1. hydroxylated (0001) surface of α-Al2O3 at a bridging OH coverage of 15.3 nm⁻², band of the C-C stretch of CH3 bonded to C (mixed with the bend of OH bonded to two Al; twist of CH2 bonded to C and Ru; the higher in wavenumber of 2 such; one mode per cell) at the reacting site after the step Ru(dmbd)(CO)3 → Ru(dmbd)(CO)2* + CO (dmbd = 2,3-dimethylbutadiene), computational cell 1.4 nm² in area: DFT (PBEsol) (remark: not checked against measurements; the product may have lower forms) IIR per cell (E ⊥ surface) 0.1 km/mol
2. Mo(110)-(2×1) with 0.5 ML of O in threefold hollow sites, C atom (in C3H8N; bonded to 2 H, N and C) of reacted Hf(NEtMe)4 (split into C9H24HfN3 (on Mo and O) and C3H8N (on Mo)), at a coverage of 0.55/nm²: PBEsol ΔSCF on r2SCAN+rVV10 geometries (remark: its lab check passed, but had no case like this; other products may be lower) BE(C 1s) relative to the Fermi edge with single-line experimental calibration 285.17 eV
3. Si vacancy near the interface of a HfO2/SiO2 stack on Si(110), upper Si(110)/SiO2 interface 1, 6.5 Å into the Si, site with 4 Si bonding partners, EF at the VBM of Si, against Si: DFT (r2SCAN) (remark: one site in one model; a nearby site is lower; a lower state of another sort isn't counted; a broken-symmetry spin state; not checked against measurements) formation energy for a defect charge of 0 3.50 eV
4. gaseous MgCp(vinyl)⁺, doublet, cation of: (cyclopentadienyl)(vinyl)magnesium: ωB97X-D3(BJ) zero point energy (ZPE) 3.364 eV
5. 2H-AlN, N_i-Y_Al associate, charge +2, spin 1/2, about C1 symmetry, nucleus: N with 4 Al at 1.86 to 1.89 Å, 2.69 Å from the atom with the most spin: hybrid DFT (HSE06) a_iso(¹⁴N) 8.01 MHz, axial part b of the ¹⁴N hyperfine interaction (A∥ = a_iso + 2b) 2.73 MHz, e²Qq/h (¹⁴N) 0.33 MHz, quadrupole asymmetry parameter 0.88, spin density integrated over the atom's Voronoi cell 0.049 electrons, local s-channel spin population (PAW-sphere projection) 0.003 electrons
6. N2H4* → 2 NH2* on Cp-precovered Ru(10-15) (1.8 Cp/nm²), slab area 1.69 × 10⁻¹⁴ cm² per cell: rev-vdW-DF2 transition-state N–N bond length for the bond being broken 1.78 Å, transition-state imaginary-mode wavenumber with immobile slab atoms, sign dropped 514 cm⁻¹, q_ads(TS), net Bader charge -0.09 e, ZPVE correction to the forward barrier height -0.11 eV
7. α-NbO2 (No. 88), F_O, Wyckoff position 16f, coordinated by 3 Nb at 2.08 Å on average: DD-RSH-CAM (remark: this charge state isn't settled) dNN(F–Nb) at q = -1 2.16 Å, magnitude of the F displacement from its lattice site for defect charge -1 0.08 Å
8. bare β-Si3N4(0001), F atom (bonded to Si of the surface; F-surface Si 1.61 Å) of reacted CF4 (split into CF2 (on N) and 2 × F (on Si)), coverage 0.67 per nm²: r2SCAN on r2SCAN+rVV10 geometries (remark: the surface is metastable, as it has a lower form; other products may be lower) Bader effective charge of fluorine in the ground state -0.86 e, QTAIM charge of F in the presence of the core hole, including the hole's charge -0.05 e, Bader electron gain ΔN of the adsorbate in response to core ionization (overestimates the transferred charge) 0.15
9. bilayer of MoSiGeN4 (N-Ge-N-Mo-N-Si-N from the bottom) on MoSiGeN4 (N-Si-N-Mo-N-Ge-N from the bottom) in AbBcBbA BaAcAaB stacking, anion positions in capital letters, lowest atomic plane first: optB86b-vdW (remark: not checked against measurements) vertical distance between the nearest atomic planes of adjacent layers 2.809 Å, interlayer shear mode of rigid layers 20.8 cm⁻¹, rigid-layer breathing mode frequency 31.6 cm⁻¹
10. elementary step SiH3Cl* → SiH2Cl* + H* on tetragonal MoSi2(112) (Si termination) with CO pre-adsorbed at 9.7 per nm², slab area 1.24 × 10⁻¹⁴ cm² per cell: harmonic transition-state theory on rev-vdW-DF2 (remark: this method missed its lab check on clean surfaces' barriers; the layer has a lower arrangement that the search missed; the surface itself rearranges; counts from the reactant's rearranged layer; the top may be too high, as its layer is in a higher form than the reactant's; may include a further rebuilding of the surface) common logarithm of the reaction probability per surface collision from the gas phase at 300 °C, layer blocking not included -19.1
11. pseudomorphic Si0.5Ge0.5 on Si(001), Ge atom (bonded to 4 Si at 2.39 to 2.40 Å; 3.8 Å from the defect's centre; 0.7 Å into the Si0.5Ge0.5 from the interface) at a Si vacancy (charge -1; spin moment 1 μB; 3.5 Å into the Si0.5Ge0.5 from the interface) in a stack: r2SCAN ΔSCF on HSE06 geometries (remark: atoms' shifts narrowly missed their lab check; one small model of the interface; the mean of any spin-split line) ΔBE(Ge 2p) vs. the interior average of defect-free Si0.5Ge0.5 -0.39 eV
12. ZrSiO4 (I41/amd), F on O's site next to a vacancy of Si, charge 0, spin 1/2, about Cs symmetry, nucleus: O with 1 O at 1.31 Å and 2 Zr at 2.17 to 2.84 Å, with the most spin, mean of 2 alike: r2SCAN on HSE06 geometries (remark: in a test radical the isotropic part was over 25% off the all-electron value) isotropic part of the ¹⁷O hyperfine tensor -65.4 MHz, anisotropic part b of the ¹⁷O hyperfine interaction (A∥ = a_iso + 2b) -86.0 MHz
13. Si2Cl6 surface species on the silicon termination of C54-TiSi2(111) with C6H6 preadsorbed at an areal density of 1.7 nm⁻², slab area 1.82 × 10⁻¹⁴ cm² per cell: RPBE//rev-vdW-DF2 (remark: the same calculation in rev-vdW-DF2 missed its lab check on clean surfaces; the clean surface's cell may differ in width) ΔΔE_ads vs. clean surface (positive = weaker binding) 0.08 eV
14. adsorbed H atom on the Si-terminated tetragonal WSi2(112) surface precovered with 7.2 Si atoms/nm², slab area 1.24 × 10⁻¹⁴ cm² per cell: RPBE//rev-vdW-DF2 (remark: the same calculation in rev-vdW-DF2 missed its lab check on clean surfaces; the surface itself rearranges; an adsorbed state may be short-lived) formation energy referenced to gas-phase H2 -0.31 eV, ΔΔE_ads vs. clean surface (positive = weaker binding) 0.21 eV
15. O adatom on the Si-terminated (011) facet of IrSi, with lattice parameters b < a < c and 2.5 OH per nm² preadsorbed, slab area 1.57 × 10⁻¹⁴ cm² per cell: RPBE//rev-vdW-DF2 (remark: the same calculation in rev-vdW-DF2 missed its lab check on clean surfaces) energy of formation from H2O(g) and H2(g) 0.38 eV, ΔΔE_ads vs. clean surface (positive = weaker binding) -0.08 eV
16. Si-for-Ir substitution at the CSL interface of IrAl(110) and WC-type TaN(0001) (Ta-terminated), area per solute 1.14 nm², supercell with 9:16 surface cells, rotation angle 5.9°, in-plane strains in TaN of -0.4% and -4.2%: DFT (r2SCAN) (remark: not checked against measurements; an idealized interface, with no sites tried inside the TaN; the host has moments that may be an artifact; the conductor would break within itself first) solute energy on the TaN fracture surface minus that on a substitutional site in bulk IrAl -2.52 eV
17. unmodified ZrN (100) surface, ordered monolayer of the amine C6H7N (R-NH2 → RNH2*, R = phenyl), coverage 3.18 molecules nm⁻², 1 per surface cell: rev-vdW-DF2 (remark: this kind of calculation missed its lab check) film thickness from the topmost atom of the uncoated substrate to the topmost atom of the monolayer, ignoring hydrogen 5.0 Å
18. SiH2I2* dissociation into SiHI2* and H* on Si-terminated TaSi2(10-12) with 9.2 preadsorbed Cl atoms per nm², slab area 1.53 × 10⁻¹⁴ cm² per cell: harmonic transition-state theory on r2SCAN+rVV10//rev-vdW-DF2 (remark: the same calculation in rev-vdW-DF2 missed its lab check on clean surfaces' barriers; the layer has a lower arrangement that the search missed; the surface itself rearranges; counts from the reactant's rearranged layer; the top may be too high, as its layer is in a higher form than the reactant's; may include a further rebuilding of the surface; the layer is metastable) common logarithm of the reaction probability per surface collision from the gas phase at 300 °C, layer blocking not included -21.1
19. 4H-SiC (P63mc), Cl on C's site next to vanadium (V, which isn't a vacancy) on Si's site, on the hexagonal site of C and the hexagonal site of Si, net spin 2 μB at charge 0 and 3 μB at charge -1, in a metastable form at charge 0: DFT (r2SCAN) (remark: the spin is unsure; depends on the cell's size) total mass-weighted distortion ΔQ (0/-1) 0.99 amu^½ Å, largest shift in atomic position between the relaxed 0 and -1 charge states 0.14 Å
20. hexagonal GeO2, H_i-Al_Ge associate, charge +1, spin 1/2, about C1 symmetry, nucleus: Al with 4 O at 1.69 to 1.82 Å, part of the defect, 1.82 Å from the atom with the most spin: DD-PBE0 on HSE06 geometries (remark: HSE06, which gave the structure, may spread the hole too far) ²⁷Al quadrupolar coupling constant -16.6 MHz, spin density integrated over the atom's Voronoi cell -0.012 electrons
21. (101) surface of α-cristobalite SiO2 with a single-silanol density of 4.9 nm⁻², surface O atom (bonded to Si, and to Hf of the adsorbate; 0.3 Å below the adsorbate-free surface's top heavy atom) beside the adsorbed product of the step O-HfCl3* + H → O-HfCl2* + HCl (earlier: HfCl4 binds at O-H and loses Cl as HCl), at a coverage of 0.61/nm²: r2SCAN ΔSCF on r2SCAN+rVV10 geometries (remark: its lab check passed, but had no case like this; the product may have lower forms) binding energy Eb of the oxygen 1s level with respect to the vacuum level of the surface without adsorbates (calibrated to one measured line) 536.92 eV, O 1s CLS relative to the substrate component -1.05 eV, O 1s CLS in the initial-state approximation, relative to the substrate peak -0.45 eV, final-state contribution to the O 1s core-level shift relative to the substrate peak -0.60 eV
22. gaseous SiF3(NH3), name: amminetrifluorosilicon: binary-encounter-Bethe (BEB) theory on Hartree-Fock orbitals with an ωB97M-V threshold (remark: this method missed its lab check) peak electron-impact TICS 8.06 Å²
23. clean GaN(11-20), reaction B(C2H5)3(g) → B(C2H5)2* + C2H5* (dissociative adsorption; B(C2H5)2 goes to the N atom and C2H5 to the Ga atom) at two bonded surface atoms (bare Ga and bare N), 1.14 nm² cell: transition-state theory on HSE06-D3(BJ)//r2SCAN+rVV10 (remark: r2SCAN+rVV10 missed its lab check on barriers) base-10 logarithm of the forward reaction rate constant (s⁻¹) from the adsorbed complex at 700 °C 11.0, base-10 logarithm of the forward reaction rate constant (s⁻¹) from the adsorbed complex at 900 °C 11.4, base-10 logarithm of the forward reaction rate constant (s⁻¹) from the adsorbed complex at 1100 °C 11.7
24. hafnon (HfSiO4), V_Hf-Si_Hf associate, charge 0, spin 1, about C1 symmetry, nucleus: O with 1 Si at 1.70 Å and 1 Hf at 2.37 Å, with the most spin: r2SCAN on HSE06 geometries e²qQ/h for ¹⁷O -13.1 MHz, spin density integrated over the atom's Voronoi cell 0.798 electrons
25. gaseous Ge(NMe2)2, name: bis(dimethylamido)germanium: G0W0@ωB97X-D3(BJ)//ωB97X-D3(BJ) binding energy of the occupied level numbered 1 from the HOMO, degenerate sets counted once 7.9 eV, binding energy of the occupied level numbered 2 from the HOMO, degenerate sets counted once 9.0 eV, binding energy of the occupied level numbered 3 from the HOMO, degenerate sets counted once 9.1 eV, binding energy of the occupied level numbered 4 from the HOMO, degenerate sets counted once 11.6 eV, binding energy of the occupied level numbered 5 from the HOMO, degenerate sets counted once 13.0 eV, binding energy of the occupied level numbered 6 from the HOMO, degenerate sets counted once 13.8 eV
26. Si0.5Ge0.5(100)-(2×1), with one H on each dimer atom, etch step (*Ge)(*Si)Ge(OH)2 + H2O(g) → (*Si)Ge(OH)3 + *GeH (H2O breaking the Ge-Ge back bond; once the site has reacted with 1 H2O), at the Ge that starts bonded to O at 1.79, O at 1.80, Si at 2.40 and Ge at 2.44 Å, whose 2.44 Å bond breaks, 1.22 nm² cell: HSE06-D3(BJ)//r2SCAN+rVV10 with a ωB97M-V cluster correction (remark: r2SCAN+rVV10 missed its lab check on barriers; one random arrangement of the alloy) E(TS) − E(adsorbed reactants) 1.81 eV, energy of the transition state with respect to the infinitely separated reactants 1.35 eV, ΔE‡_rev 1.12 eV
27. amorphous oxide of In and Zn in the atomic ratio 2:1, O atom (of those within 4 Å) whose 1s level changes most at an O vacancy (charge 0): r2SCAN with half a core hole (remark: such values missed their lab check; a learned potential made the glass; some sites may ionize in a larger cell; some sites aren't minima in HSE06; some sites include a lasting rearrangement of the glass) O K-edge XAS onset energy averaged over the 5 sites coordinated by 4 In (at a cross section of 0.25 Mb, broadened by 1 eV, aligned to the experimental ZnO peak) 530.75 eV, 23-site mean of the normalised first moment M1/M0 of the O K-edge XAS (528–548 eV integration window, 1 eV broadening, calibrated against the measured ZnO peak) 538.12 eV, centroid energy Ec of the O K-edge X-ray absorption spectrum (integration window 528–548 eV, 1 eV broadening, measured ZnO peak as energy calibrant, smallest value for 23 sites) 537.74 eV, O K-edge absorption centroid (528–548 eV, 1 eV broadening, calibrated to the measured ZnO peak, maximum over 23 sites) 538.83 eV, 1σ scatter in the centre of gravity of the oxygen K-edge absorption among 23 sites 0.24 eV, site-averaged O K-edge XANES centroid for O coordinated by 3 In (7 sites, range 528–548 eV, broadening 1 eV, aligned to the experimental ZnO peak) 538.02 eV
28. reaction Si3H8* → SiH3SiH2* + SiH3* on Si-terminated MnP-type RhSi(011) (axes b < a < c) precovered with 4.4 PF3 per nm², slab area 1.58 × 10⁻¹⁴ cm² per cell: r2SCAN+rVV10//rev-vdW-DF2 (remark: not checked against measurements; it may split as it lands; an adsorbed state may be short-lived) energy of reaction with all species adsorbed separately -0.86 eV
29. single nitrogen vacancy near the interface of fully strained Al0.25Ga0.75N on (0001)-oriented GaN, 4.2 Å into the GaN from interface 1, the Ga face, (0001), of GaN against Al0.25Ga0.75N, total charge +1, reaction: the N vacancy + H2 → 2 H on its cations: hybrid DFT (HSE06) (remark: one path at one site in one model; not checked against measurements) ETS − EIS 0.18 eV, activation energy for the reverse reaction, Ea,r 1.92 eV, energy of reaction (final minus initial state) -1.74 eV
30. oxidative attack of aqueous H2O2, accompanied by the F⁻ ion, on the Ge–Si bond of the SiGe model cluster Ge(SiH3)3-SiH3, 3 further explicit waters, etchant at 1 mol/L, its parts already together, a third alternative to the lowest path found, multistep oxidation: LC-ωPBE-D3(BJ)/SMD//B3LYP-D4 (remark: this method missed its lab check; ωB97M-V's barriers for Ge and SiGe are far above those from measured etch rates) ΔG‡(25 °C, largest rise from reactants or any earlier minimum) 122.7 kJ mol⁻¹
31. amorphous phase of In-Ga-Zn-O with 1:1:2 cation stoichiometry, Ga atom (with a share of the trapped electrons; neighbours O at 1.84, 1.89 and 1.93 Å; nearest metal Ga at 2.44 Å; 1.74 Å from the defect) at an O vacancy holding one H (charge -1; as H on metal; the missing O was bonded to 2 Ga and 1 Zn; nearest metals Ga at 1.5 Å, Ga at 1.7 Å, Zn at 2.1 Å, Zn at 3.2 Å and Zn at 3.4 Å): DFT (r2SCAN) (remark: not checked against measurements; a learned potential made the glass; metals trap two of the electrons, and in HSE06 such forms are almost never as stable as charge +1; without the cell's charged background, about 0.2 eV higher per unit of positive charge; with the core hole its sign may differ) initial-state chemical shift of the Ga 1s binding energy from its mean in the defect-free film -0.25 eV, Ga 1s binding energy shift in the initial-state approximation, relative to the same atom without the defect 0.02 eV
32. SiCl2* decomposition to SiCl* + Cl* on HfSi(210): non-spin-polarized r2SCAN+rVV10//rev-vdW-DF2 in VASP (remark: the same calculation in rev-vdW-DF2 missed its lab check; these minima needn't be the lowest) forward reaction barrier relative to the local minimum directly before the TS 0.170 eV, reverse barrier from the local minimum just after the transition state 0.462 eV